Simulation summary

crystal, case, method, remark, quadrupole coupling C_Q of ⁶⁷Zn [MHz]
amorphous InGaZnO4 of low density (5.24 g/cm³), "Zn atom (bonded to 4 O; to 5 O without the defect; 2.47 Å from the defect) at an O vacancy (charge 0; the missing O was bonded to 2 In and 2 Zn; nearest metals In at 2.1 Å, In at 2.1 Å, Zn at 2.5 Å, Zn at 2.6 Å and Ga at 3.7 Å)", LAK on r2SCAN geometries, such values missed their lab check; a learned potential made the glass; includes a lasting rearrangement of the glass, 21.8